| formula | space group | case | theory | result |
|---|---|---|---|---|
| intermetallic Ta<sub>5</sub>Nb<sub>2</sub>Co<sub>6</sub> | R-3m | (10-11) face, film 12.6 angstroms in thickness | HSE03 | electronic DOS in a window of about ±0.2 eV centered on the Fermi energy 0.855 states/eV per atom |
| Ta2Nb5 | - | (0001) film, about 13 Å thick ({111} on the underlying cubic axes), with Ti for the outermost Ta | DFT-HSE06 | electronic DOS in a window of about ±0.2 eV centered on the Fermi energy 1.028 states/eV per atom |
| intermetallic Rh<sub>3</sub>In | Pmmn | (1 0 0) face, film 9.0 angstroms in thickness | rMS-RPBEl | electronic DOS in a window of about ±0.2 eV centered on the Fermi energy 1.159 states/eV per atom |
| intermetallic Y<sub>3</sub>Ru<sub>2</sub>In | P4/mmm | - | DFT-PBEsol | electronic DOS in a window of about ±0.2 eV centered on the Fermi energy 0.525 states/eV per atom; G<sub>Hill</sub> 41.22 GPa; Hill-averaged Young's modulus 108.1 GPa; elastic modulus C<sub>11</sub> 173.2 GPa; elastic modulus C<sub>12</sub> 53.41 GPa; elastic modulus C<sub>13</sub> 73.20 GPa |